Within HSE, monoclinic potassium niobium telluride (KNbTe2) [P2_1/m] is found to have a calculated band gap of 0.00 eV.
Within r²SCAN, orthorhombic titanium nitride (Ti5N6) [Cmc2_1] is found to have a bulk modulus of 241 GPa.
Within r²SCAN, triclinic cobalt gallium germanide (Co8Ga7Ge5) [P1] is found to have a volume of 13.4 Å³/atom.
LiB20N20 [P-1] was studied in r2SCAN+D4 (remark: the magnetic order is undecided), where its net magnetic moment equals 0.02 μB/atom.
NaLa2CoO6 [P21/c] was studied in r²SCAN, where its formation energy equals -2.49 eV/atom.
Within HSE, tetragonal ordered Ge0.125Si0.875 [I-42m] is found to have a volume of 20.4 Å³/atom.
Within r²SCAN, CeGe7O16 [P1] is found to have a net magnetic moment of 0.00 μB/atom.
rhombohedral intermetallic TiTa6Fe6 [R-3m] was studied in r²SCAN, where its largest atomic moment equals 2.19 μB, its magnetisation equals 0.00 T, its size of the spin polarisation at Fermi level equals 0.00 % and its lead of parallel spins over the best other order equals -21 meV per magnetic atom.
orthorhombic intermetallic Ce2Ir3Al9 [Cmcm] was studied in r²SCAN, where its spin polarisation of the current, negative for the minority spin equals 0.00 %, its lowest plasma frequency of any direction equals 1.53 eV, its highest plasma frequency of any direction equals 2.12 eV, its resistivity times mean free path equals 38.9 10⁻¹⁶ Ω m², its resistivity times mean free path, along the best axis equals 30.1 10⁻¹⁶ Ω m² and its resistivity times mean free path, along the worst axis equals 59.4 10⁻¹⁶ Ω m².
monoclinic rubidium molybdenum sulfide (RbMoS2) [P2_1/m] was studied in HSE, where its calculated band gap equals 1.40 eV.
Within RPBE, a (100)-oriented surface of monoclinic intermetallic Pd6InBi11 [Cm] is found to have an adsorption energy of H by RPBE of 0.52 eV, an adsorption energy of CO by RPBE of -0.26 eV and an adsorption energy of H less that of CO by RPBE of 0.78 eV.
Within r²SCAN, tetragonal Ba3O4 [P4/nmm] is found to have an electronic permittivity by r2SCAN of 3.76.
Within HSE, Ca8As2S5 [C2/m] is found to have a calculated least direct gap of 0.93 eV and a calculated band gap with spin-orbit coupling of 0.86 eV.
tetragonal cerium thorium carbide (Ce8ThC9) [I4/mmm] was studied in r²SCAN, where its volume equals 17.7 Å³/atom.
monoclinic F39Ni8OTiY7 [P2] was studied in r2SCAN+U, where its formation energy equals -3.41 eV/atom.
Within HSE, monoclinic strontium tungsten oxide (Sr3WO6) [P2_1/c] is found to have a calculated least direct gap of 4.79 eV, a calculated band gap with spin-orbit coupling of 4.56 eV, a density of 6.13 g/cm³ and an energy above competing phases of -35 meV/atom.